Computed values

Crystal & Symmetry & Case & observed & Functional & Remark & Result \\
\hline
rutile tungsten dioxide & P42/mnm & (001) facet, 9.3 Å slab & - & DFT (PBE) & doubtful: it includes the strain energy of another functional's geometry & surface formation energy 1.6 J m-2 \\
monoclinic ordered In0.5Ga0.5AlO3 & Cm & - & - & DFT (PBE) & - & electron effective mass m* 0.28 m0 \\
2H-silicon carbide & - & (10-10) facet, 13.4 Å layer with hydrogen surface passivation & bulk SiC (3C, F-43m): smallest direct gap 6.0 eV (298 K) & HSE06@PBE & - & calculated minimum direct band gap 3.990 eV \\
trigonal CuNiCo & P3m1 & - & - & PET-OMat-S (machine-learned potential) & - & bulk modulus K 177 GPa \\